{"compound": "AuVF6 (gold vanadium fluoride)", "space_group": "P4_2/mcm", "method": "PBE+U", "lattice constant a [Å]": 4.923, "lattice constant c [Å]": 9.404}
{"compound": "ordered Zn0.5Cd0.5Bi2O6", "space_group": "Pm", "system": "+1.6% biaxial strain in the (100) plane", "method": "PBE", "lattice constant a [Å]": 5.457, "lattice constant b [Å]": 8.194, "lattice constant c [Å]": 5.945, "density [g/cm³]": 7.531, "mean distance to the nearest neighbour [Å]": 2.136, "shortest distance from Zn to its first shell of neighbours [Å]": 2.063}
{"compound": "Mn3SSe2", "space_group": "C2/m", "system": "+4.5% biaxial strain in the (010) plane", "method": "PBEsol", "lattice constant a [Å]": 6.641, "lattice constant b [Å]": 10.76, "lattice constant c [Å]": 3.831, "density [g/cm³]": 5.253, "mean distance to the nearest neighbour [Å]": 2.586, "shortest distance from S to its first shell of neighbours [Å]": 2.534}
{"compound": "Si5C3Ge2", "space_group": "P3m1", "method": "PBE", "lattice constant a [Å]": 3.083, "lattice constant c [Å]": 16.82, "density [g/cm³]": 3.859, "mean distance to the nearest neighbour [Å]": 2.103}
{"compound": "Cs2BaSnI6 (cesium barium tin iodide)", "space_group": "P4/m", "system": "+1% biaxial strain in the (001) plane", "method": "PBEsol", "lattice constant a [Å]": 8.808, "lattice constant c [Å]": 6.525, "density [g/cm³]": 4.210, "mean distance to the nearest neighbour [Å]": 3.325, "shortest distance from I to its first shell of neighbours [Å]": 3.128, "longest distance from I to its first shell of neighbours [Å]": 3.389}
{"compound": "K2CuMnF6 (potassium copper manganese fluoride)", "space_group": "P4mm", "method": "PBE+U", "lattice constant a [Å]": 4.189, "lattice constant c [Å]": 8.277}
{"compound": "Ni2AlFe intermetallic", "space_group": "P4/mmm", "system": "-1.5% uniaxial strain along [001]", "method": "PBE", "lattice constant a [Å]": 2.694, "lattice constant c [Å]": 6.478, "density [g/cm³]": 7.071, "mean distance to the nearest neighbour [Å]": 2.490, "shortest distance from Fe to its first shell of neighbours [Å]": 2.522, "longest distance from Fe to its first shell of neighbours [Å]": 2.694}
{"compound": "Fe7Co intermetallic", "space_group": "Im-3m", "method": "PBE", "lattice constant a [Å]": 5.682, "density [g/cm³]": 8.144, "mean distance to the nearest neighbour [Å]": 2.460, "shortest distance from Fe to its first shell of neighbours [Å]": 2.460, "longest distance from Fe to its first shell of neighbours [Å]": 2.460}
{"compound": "CaCeRu2O6", "space_group": "R32", "system": "at 2 GPa", "method": "PBEsol", "lattice constant a [Å]": 5.600, "lattice constant c [Å]": 12.43, "density [g/cm³]": 7.058, "mean distance to the nearest neighbour [Å]": 2.047, "mean distance from the Ru site to its 6 nearest neighbours [Å]": 2.000}
{"compound": "SbNbP2Cl2", "space_group": "P3m1", "method": "PBE+D3(BJ)", "lattice constant a [Å]": 3.471, "lattice constant c [Å]": 12.30, "density [g/cm³]": 4.495, "mean distance to the nearest neighbour [Å]": 2.597}
{"compound": "Sc2Hf2O5Se2", "space_group": "I4/mmm", "system": "at 4 GPa", "method": "r2SCAN", "lattice constant a [Å]": 3.805, "lattice constant c [Å]": 23.62, "density [g/cm³]": 6.651, "mean distance to the nearest neighbour [Å]": 2.204, "mean distance from the Sc site to its 4 nearest neighbours [Å]": 2.377}
{"compound": "MoSnS4 (molybdenum tin sulfide)", "space_group": "Cmmm", "system": "at 3 GPa", "method": "r2SCAN", "lattice constant a [Å]": 7.934, "lattice constant b [Å]": 8.041, "lattice constant c [Å]": 3.860, "density [g/cm³]": 4.625, "mean distance to the nearest neighbour [Å]": 2.402, "shortest distance from S to its first shell of neighbours [Å]": 2.357}
{"compound": "RuNiSi2", "space_group": "P21", "system": "-2.4% biaxial strain in the (001) plane", "method": "PBEsol", "lattice constant a [Å]": 4.450, "lattice constant b [Å]": 4.492, "lattice constant c [Å]": 4.672, "density [g/cm³]": 7.680, "mean distance to the nearest neighbour [Å]": 2.344, "shortest distance from Ni to its first shell of neighbours [Å]": 2.360}
{"compound": "BaMnPAs", "space_group": "I4/mmm", "system": "-0.8% biaxial strain in the (110) plane", "method": "PBEsol", "lattice constant a [Å]": 3.909, "lattice constant c [Å]": 22.90, "density [g/cm³]": 5.660, "mean distance to the nearest neighbour [Å]": 2.674, "shortest distance from Ba to its first shell of neighbours [Å]": 3.291, "longest distance from Ba to its first shell of neighbours [Å]": 3.909}
{"compound": "Nb2O5", "space_group": "Pbam", "system": "-0.75% biaxial strain in the (001) plane", "method": "PBE", "lattice constant a [Å]": 5.696, "lattice constant b [Å]": 12.05, "lattice constant c [Å]": 3.580, "density [g/cm³]": 3.593, "mean distance to the nearest neighbour [Å]": 1.854, "shortest distance from Nb to its first shell of neighbours [Å]": 1.798, "experimental value": "unstrained Nb2O5 (phase not stated): density = 4.6 g/cm³ (given as specific gravity)"}
{"compound": "YScInN3 (yttrium scandium indium nitride)", "space_group": "I4mm", "method": "PBEsol", "lattice constant a [Å]": 3.308, "lattice constant c [Å]": 14.01, "density [g/cm³]": 6.296, "mean distance to the nearest neighbour [Å]": 2.257}